Crystal  Space group  Case  Theory  Remark  Mean carrier speed at the Fermi energy [10⁵ m/s]
cubic Pb3Ca  Pm-3m, No. 221  on the lattice of LaPb3  LDA  doubtful  5.240